{"compound": "Tc2Os3C", "space_group": "P63/mmc, hexagonal", "method": "r²SCAN", "formation energy per atom [eV atom⁻¹]": 0.2}
{"compound": "Nb3As2Te2", "space_group": "R3m, rhombohedral", "method": "r²SCAN+rVV10", "formation energy per atom [eV atom⁻¹]": -0.6}
{"compound": "TaRe2B", "space_group": "Cmcm", "method": "r²SCAN", "formation energy per atom [eV atom⁻¹]": -0.5}
{"compound": "TaC", "space_group": "P63/mmc", "method": "r²SCAN", "formation energy per atom [eV atom⁻¹]": -0.6, "experimental value": "TaC (Fm-3m): formation enthalpy = -35 kcal/mol (298 K)"}